Computed values

[Mn(C$_{2}$HO$_{4}$)(H$_{2}$O)$_{4}$]⁺ in aqueous solution, octahedral, sextet, ligand bound by 2 carboxyl O, protonated at carboxyl O; ligand, in any protonation state: oxalate | ωB97M-V/SMD//B3LYP-D4 with no outer waters | Mn charge in Knizia's intrinsic atomic orbital scheme: 1.47 e | oxalate group charge from IAO analysis: -0.82 e | mean net charge per inner-sphere water molecule in the intrinsic atomic orbital basis: 0.09 e | partial charge on the most positive H atom from intrinsic atomic orbital analysis: 0.442 e | spin population ρ$_{s}$(Mn): 4.80